DFT results

Q: What does MACE-MPA-0 (machine-learned potential) give for rhombohedral Fe-Ni compound Fe2Ni5 (space group R-3m)?
A: The lowest optical-branch frequency at the BZ center (negative for an imaginary mode) is 61.25 cm-1.

Q: What does rigid-ion Morse (force field) give for Ba2SrTi3O9 (space group Amm2) (remark: doubtful)?
A: The lowest optical-branch frequency at the BZ center (negative for an imaginary mode) is 91.31 cm-1.

Q: What does PET-OMat-S (machine-learned potential) give for Ge3Si (space group P3m1) (+1.5% biaxial strain in the (0001) plane, other dimensions held)?
A: The lowest optical-branch frequency at the BZ center (negative for an imaginary mode) is 53.12 cm-1.

Q: What does PBE+D3(BJ) give for InB3N4 (space group Imm2)?
A: The lowest optical-branch frequency at the BZ center (negative for an imaginary mode) is -299.8 cm-1.

Q: What does PET-OMat-S (machine-learned potential) give for TiMoNi4 (space group F-43m)?
A: The lowest optical-branch frequency at the BZ center (negative for an imaginary mode) is 66.35 cm-1.

Q: What does PET-OMAD-S+D3(BJ) (machine-learned potential) give for In3GaSe4 (space group P3m1)?
A: The lowest optical-branch frequency at the BZ center (negative for an imaginary mode) is 14.27 cm-1.

Task: estimate the PET-MAD-S 1.6 (machine-learned potential) result for Al3GaO6 (space group Cm) (-1.5% biaxial strain in the (010) plane).
Answer: lowest optical-branch frequency at the BZ center (negative for an imaginary mode) 161.3 cm-1

Task: estimate the GGA-PBEsol result for Mg3SSe2 (space group P3m1).
Answer: lowest optical-branch frequency at the BZ center (negative for an imaginary mode) 45.47 cm-1, ε∞ (isotropic average) 4.581, long-wavelength refractive index n∞ averaged over polarisation directions 2.140 and double refraction (ne − no) -0.004

Task: estimate the GGA-PBE result for cubic Al4P3N (space group P-43m).
Answer: lowest optical-branch frequency at the BZ center (negative for an imaginary mode) 154.6 cm-1 and double refraction (ne − no) 0.000

Task: estimate the GGA-PBEsol result for trigonal tin silicide SnSi5 (space group P3m1) (+3.6% shear strain between [0001] and [11-20]).
Answer: lowest optical-branch frequency at the BZ center (negative for an imaginary mode) 63.64 cm-1

Task: estimate the PET-OMat-S (machine-learned potential) result for AgCu4Al5 (space group C2/m).
Answer: lowest optical-branch frequency at the BZ center (negative for an imaginary mode) 86.14 cm-1

Task: estimate the GGA-PBEsol result for WMoN2 (space group Pmm2) (+1.5% uniaxial strain along [010], other dimensions held).
Answer: lowest optical-branch frequency at the BZ center (negative for an imaginary mode) 90.39 cm-1